With HSE06, we obtain for Zn$_3$PbSe$_2$Te$_2$ [R3m] a formation energy of -0.6 eV/atom. With MEAM (force field), we obtain for NiV$_5$ [P2/m] a lowest optical phonon at the zone centre (negative if imaginary) of 121.3 cm⁻¹. With GGA-PBEsol, we obtain for CaBa$_4$Se$_5$ [R$\bar{3}$m] (+1.12% [0001]/[1$\bar{1}$00] shear strain) (remark: without LO-TO splitting) a highest zone-center phonon of 213 cm-1. With r²SCAN, we obtain for Ba2N2H [C2/c] (+2% biaxial strain in the (001) plane) a lowest optical phonon at the zone centre (negative if imaginary) of 56.71 cm⁻¹. Calculations on CuHf$_2$As$_4$ [P$\bar{4}$m2] with r²SCAN yield a resistivity from phonons at 300 K (in the basal plane) of 10.30 μΩ cm, a resistivity from phonons at 300 K (along c) of 112.7 μΩ cm, an electron-phonon coupling constant λ of 0.268 and an electrons' mean free path at 300 K of 14.42 nm. With GGA-PBEsol, we obtain for Zn$_2$CdBeTe$_4$ [R3m] a formation energy of -0.3 eV/atom. With r²SCAN, we obtain for HfCaSiO$_5$ [C2/c] a lowest optical phonon at the zone centre (negative if imaginary) of -51.27 cm⁻¹, a mean electronic relative permittivity of 3.342 and a long-wavelength refractive index (mean over directions) of 1.828. With r²SCAN, we obtain for IrAgS$_2$ [P$\bar{3}$m1] (using the NaIrS$_2$ cell parameters) a mean distance to the nearest neighbour of 2.523 Å and a mean distance from the Ag site to its 8 nearest neighbours of 2.935 Å. With GGA-PBEsol, we obtain for Zn2SiSeS3 [P1] (remark: without LO-TO splitting) a highest zone-center phonon of 509 cm-1. Calculations on CrFe$_2$Ti [P4/mmm] with GGA-PBEsol yield a volume of 12 Å³/atom. Calculations on PtTe$_2$ [I4/mmm] with LDA yield a density of states within about 0.2 eV of the Fermi level of 0.700 states/eV per atom. Calculations on Cd$_3$BeS$_2$Se$_2$ [R3m] ((10$\bar{1}$0) in-plane biaxial strain of +1%) with HSE06 yield a calculated band gap of 1.7 eV. Calculations on TlKSeS [Ima2] ([010] axis strained by +2.25%, remaining dimensions unchanged) with HSE06 yield a calculated smallest direct gap of 2.124 eV. Calculations on AlSc$_6$N$_7$ [Immm] ((001) in-plane biaxial strain of +0.8%) with HSE06 yield a calculated band gap of 1.2 eV. With r²SCAN, we obtain for ScTaP [P4/nmm] a volume of 17 Å³/atom. Calculations on InCaICl$_2$ [Cmc2$_1$] with GGA-PBEsol yield a hole mass (harmonic mean over directions) of 2.488 m_e, a shear modulus (Hill average) of 8.76 GPa, a Young's modulus (Hill average) of 22.07 GPa, a highest zone-centre vibration of the computed cell of 230.7 cm⁻¹, an energy of mixing from CaInCl3 and CaInI3 in the Cmcm structure of 1.693 meV/atom and a Poisson's ratio (Hill average) of 0.261. With r2SCAN+rVV10+SOC, we obtain for GaInCuAuTe$_4$ [I$\bar{4}$] (remark: doubtful: the gap is so narrow that the bands may be crossed or inverted) a calculated smallest direct gap of 0.046 eV. With r2SCAN+SOC, we obtain for AuPtLa$_2$ [R$\bar{3}$m] a volume of 29 Å³/atom. With WC, we obtain for ZnPt$_6$Mg [Fm$\bar{3}$m] (remark: doubtful) a density of states within about 0.2 eV of the Fermi level of 0.905 states/eV per atom. With EV93, we obtain for Ni$_2$ZrMg [Fm$\bar{3}$m] (+1.5% [001]/[110] shear strain) a density of states within about 0.2 eV of the Fermi level of 0.745 states/eV per atom and a mean Fermi velocity of 4.394 10⁵ m/s. Calculations on ZnMg$_4$O$_5$ [R3m] with GGA-PBEsol (remark: without LO-TO splitting) yield a highest zone-center phonon of 655 cm-1. Calculations on CdAl4As4S [R3m] (-0.75% biaxial strain in the (0001) plane) with HSE06 yield a calculated band gap of 2.3 eV. Calculations on MnScCsCl$_6$ [P312] with r2SCAN+rVV10 yield a magnetic moment of 0.6 μB/atom. With DSH+SOC, we obtain for BiCoZr [F$\bar{4}$3m] a calculated smallest direct gap of 1.456 eV.